1. Si(100)-(2×1), with one OH and one H on each dimer, and every OH on the same side of the row, after replacing 0.8 OH per nm² by F, 1.18 nm² cell: HSE06//r²SCAN+rVV10 (remark: r2SCAN+rVV10 missed its lab check on level shifts) highest occupied level of the slab's upper half (relative to vacuum) -5.43 eV, lowest unoccupied level of the slab's upper half (relative to vacuum) -3.66 eV